Simulation summary

β-Si₃N₄, point defect Auᵢ, charge -2, spin 1/2, about Cs symmetry, nucleus: N with 4 Si at 1.76 to 2.05 Å, 1.88 Å from the atom with the most spin
functional: HSE06 hybrid DFT
remark: this charge is never the stable one
net p spin on the atom (in its PAW sphere): 0.082 electrons

alpha-quartz SiO₂ (P3₂21, trigonal), Hf_Si–V_O, charge +1, spin 1/2, about C1 symmetry, nucleus: O with 1 Si at 1.63 Å and 1 Hf at 1.88 Å, 4.57 Å from the atom with the most spin
functional: HSE06 hybrid DFT
remark: this charge is never the stable one
net p spin on the atom (in its PAW sphere): 0.011 electrons

m-HfO₂, point defect Fe_Hf, charge 0, spin 2, about C1 symmetry, nucleus: O with 1 Fe at 1.89 Å and 2 Hf at 2.08 to 2.09 Å, 1.89 Å from the atom with the most spin
functional: HSE06 hybrid DFT
remark: the ground state is unsure
net p spin on the atom (in its PAW sphere): -0.062 electrons

alpha-Al₂O₃, Cl_O–V_Al, charge +1, spin 1/2, about C1 symmetry, nucleus: O with 3 Al at 1.88 to 1.92 Å, with the most spin
functional: HSE06 hybrid DFT
remark: the ground state is unsure
net p spin on the atom (in its PAW sphere): 0.568 electrons

monoclinic ZnGaInO₄ (P2/m, monoclinic), Al_Ga–Zn_Ga, Ga and Zn ordered in rows, charge 0, spin 1/2, about Cs symmetry, nucleus: O with 1 Al at 1.93 Å and 3 Zn at 1.99 to 2.00 Å, 2.51 Å from the atom with the most spin
functional: HSE06 hybrid DFT
net p spin on the atom (in its PAW sphere): 0.096 electrons

wurtzite GaN, point defect Li_Ga, charge 0, spin 1, about Cs symmetry, nucleus: N with 3 Ga at 1.95 Å and 1 Li at 2.33 Å, with the most spin, mean of 2 alike
functional: HSE06 hybrid DFT
net p spin on the atom (in its PAW sphere): 0.503 electrons